First-principles data

At the DFT-LDA level, Sr₂Au₂AsP in Amm2 (remark: doubtful: it includes the strain energy of another functional's geometry) shows an E_mix (ref. SrAuP and SrAuAs, both Cmc21) of 1.507 meV atom⁻¹.